Computed values

Calculations on B2 SrTe with DFT-HSE06 (remark: doubtful: it includes the strain energy of another functional's geometry) yield an E_f of -1.69 eV/atom.